We ran r²SCAN on the (010) surface of Ca3Si2P4 (space group P21/c) (ending in Ca2P over P) and found that its outward displacement of the outermost P atoms relative to the slab centre is 0.08 Å. When the (10-10) surface of YbCuSi (space group P63/mmc) (ending in half a plane of Yb over CuSi) is calculated with r²SCAN, the outward displacement of the outermost Yb atoms relative to the slab centre is -0.33 Å.